a free-standing (010) film of 6 cation layers cut from polar orthorhombic (Pca21) Hf0.5Zr0.5O2, polar axis c, Hf and Zr in alternate planes, with 3 H2O taken up on each face per 27 Å² cell / HSE06 on r²SCAN+rVV10 geometries (remark: this method missed its lab check; some molecules are loosely bound and turn easily; sensitive to the arrangement of H; the k-mesh can miss a band edge) / depth of the bulk valence band maximum below the average of the two surface vacuum levels: 7.12 eV
M-phase (P21/c) HfO2 (-111) film with 10 layers of metal ions and vacuum on both sides, uncovered surfaces / r²SCAN+rVV10 (remark: the same calculation in HSE06 missed its lab check; the k-mesh can miss a band edge) / depth of the bulk valence band maximum below the average of the two surface vacuum levels: 7.30 eV
substrate-free ZrO2 film with a thickness of 8 cation layers, cut parallel to the (011) plane of the polar Pca21 crystal, polar axis: c, adsorbate: O as peroxide, atoms added per face per cell: 3, cell area: 38 Å² / one-shot HSE06 on r²SCAN+rVV10 orbitals and geometries (remark: not checked against measurements; the k-mesh can miss a band edge) / ionization potential E_vac − E_VBM at the positively polarized surface: 7.78 eV / ionisation potential at the negatively polarised face: 8.60 eV / E_vac − E_CBM at the positive polar face: 3.48 eV / depth of the conduction band minimum below the vacuum level of the negative polar face: 4.30 eV / computed band gap (counting any surface states): 4.30 eV
unsupported AlN(110) film (NaCl structure, Fm-3m, 16 cation layers), uncovered surfaces / r²SCAN+rVV10 (remark: the same calculation in HSE06 missed its lab check; the k-mesh can miss a band edge) / depth of the bulk valence band maximum below the average of the two surface vacuum levels: 5.56 eV
freestanding (101)-oriented rutile TiO2 (P42/mnm) film 6 cation layers thick, pristine surfaces, ε_biaxial = +2% / r²SCAN+rVV10 (remark: the same calculation in HSE06 missed its lab check; the k-mesh can miss a band edge) / depth of the bulk valence band maximum below the average of the two surface vacuum levels: 6.79 eV
2-cation-layer α-Al2O3(11-20) slab (corundum, R-3c) in vacuum, indices in the a, b, c = 4.8, 4.8, 13.0 Å setting, adsorbate-free / r²SCAN+rVV10 (remark: the same calculation in HSE06 missed its lab check; it may have no barrier to the lower form; only metastable; the k-mesh can miss a band edge) / depth of the bulk valence band maximum below the average of the two surface vacuum levels: 8.42 eV
freestanding (110)-oriented rutile GeO2 (P42/mnm) film 3 cation layers thick, uncovered surfaces / one-shot HSE06 on r²SCAN+rVV10 orbitals and geometries (remark: this method missed its lab check; the k-mesh can miss a band edge) / depth of the bulk valence band maximum below the average of the two surface vacuum levels: 9.39 eV
a free-standing (01-11) film of 6 cation layers cut from hexagonal (P-3m1) La2O3, indexed on a 3.9 × 3.9 × 6.1 Å cell, bare / r²SCAN+rVV10 (remark: the same calculation in HSE06 missed its lab check; the k-mesh can miss a band edge) / depth of the bulk valence band maximum below the average of the two surface vacuum levels: 5.26 eV
freestanding (100) film of cubic-phase CeO2 (fluorite, space group Fm-3m) with a thickness of 6 cation layers, 1 NH3(ads) per side per cell, cell area 29 Å² / r²SCAN+rVV10 (remark: not checked against measurements; sensitive to the arrangement of H; the k-mesh can miss a band edge) / ionization energy averaged over both surfaces: 5.75 eV / mean electron affinity of the two faces: 4.16 eV / computed band gap (counting any surface states): 1.59 eV
unsupported MgO(110) film (NaCl structure, Fm-3m, 5 cation layers), uncovered surfaces / one-shot HSE06 on r²SCAN+rVV10 orbitals and geometries (remark: this method missed its lab check; the k-mesh can miss a band edge) / depth of the bulk valence band maximum below the average of the two surface vacuum levels: 6.92 eV